Computed values

DFT (r2SCAN) gives the (0 0 1) surface of high-temperature BaGeO3 (O-terminated, with Ba beneath, from the bulk band edges) a valence band maximum below the vacuum level of 5.78 eV.
hybrid DFT (HSE06) predicts that the (1 1 0) surface of Ag3Sn2Ge3P6 (space group I-43m) (terminated by 2 Ag, with Ge2P3 beneath, from the bulk band edges) has a valence band maximum below the vacuum level of 4.75 eV.
DFT (r2SCAN) predicts that the (101) surface of AgCu2TaS4 (space group P-42m) (ending in half a plane of AgCu over S, from the bulk band edges) has a valence band maximum below the vacuum level of 5.52 eV.
hybrid DFT (HSE06) gives the (1 0 0) surface of Sr2AgIrO6 (space group P-1) (O-terminated, with O and O beneath, from the bulk band edges) a valence band maximum below the vacuum level of 6.14 eV.
hybrid DFT (HSE06) predicts that the (10-14) surface of ilmenite-type MgSnO3 (terminated by a half-occupied layer of O, with 2 O and MgSn beneath, from the bulk band edges) has a valence band maximum below the vacuum level of 8.68 eV.
DFT (r2SCAN) predicts that the (11-20) surface of painite (CaAl9ZrO15(BO3)) (terminated by a half-occupied layer of Ca2Zr2B2, with O beneath, from the bulk band edges) has a valence band maximum below the vacuum level of 6.59 eV.
DFT (r2SCAN) predicts that the (0 1 0) surface of Rb2Be2Si2O7 (space group Pnn2) (Rb2O-terminated, with Si beneath, from the bulk band edges) has a valence band maximum below the vacuum level of 4.74 eV.
hybrid DFT (HSE06) predicts that the (0 1 0) surface of La5O2NS4 (space group C2/m) (La5O2NS4-terminated, with La5O2NS4 beneath, from the bulk band edges) has a valence band maximum below the vacuum level of 4.43 eV.
hybrid DFT (HSE06) gives the (100) surface of Cd4Te3S (space group Pmm2) (ending in Cd2Te2 over Cd2TeS, from the bulk band edges) a valence band maximum below the vacuum level of 5.82 eV.
DFT (r2SCAN) gives the (011) surface of Ag2GeO3 (space group P212121) (ending in half a plane of Ag over Ag, from the bulk band edges) a valence band maximum below the vacuum level of 5.60 eV.
DFT (r2SCAN) predicts that the (100) surface of LaTiF7 (space group P21/c) (ending in F over TiF4, from the bulk band edges) has a valence band maximum below the vacuum level of 10.22 eV.
hybrid DFT (HSE06) predicts that the (1 0 3) surface of Y2Se3 (space group Fddd) (Y2Se3-terminated, with Y2Se3 beneath, from the bulk band edges) has a valence band maximum below the vacuum level of 5.79 eV.
r2SCAN+U predicts that the (1 1 0) surface of W(PO4)F (space group C2/c) (terminated by a half-occupied layer of W, with F beneath, from the bulk band edges) has a valence band maximum below the vacuum level of 6.90 eV.
hybrid DFT (HSE06) gives the (1 1 -1) surface of SrV(AsO4)2 (space group C2/m) (O-terminated, with Sr beneath, from the bulk band edges) a valence band maximum below the vacuum level of 7.08 eV.
hybrid DFT (HSE06) predicts that the (10-12) surface of AlPO4 (space group P6_222) (O-terminated, with O beneath, from the bulk band edges) has a valence band maximum below the vacuum level of 10.22 eV.
hybrid DFT (HSE06) gives the (3 3 -1) surface of GaAl2As3 (space group Cc) (GaAl2As3-terminated, with GaAl2As3 beneath, from the bulk band edges) a valence band maximum below the vacuum level of 5.64 eV.